Computed values

Mg2GaAl2 [P2/m, #10] by PET-MAD-S 1.6 (machine-learned potential) (remark: doubtful) -> enthalpy of formation -0.01 eV/atom
LaVNiP2 [I-4m2, #119] by GGA-PBEsol -> net magnetic moment μ 0.25 Bohr magnetons per atom
Zr4PtSi [P4/mcc, #124], (101)-oriented surface, 8.3 Å thick film by r²SCAN -> work function φ 3.56 eV
RhCo3Pt2 [P-3m1, #164], (10-10)-oriented surface, 4.6 Å thick film by SOGGA -> density of states N(E) averaged over approximately EF ± 0.2 eV 1.338 states/eV per atom, spin polarization P close to the Fermi level -56.72 %, maximum atom-resolved spin moment 2.029 μB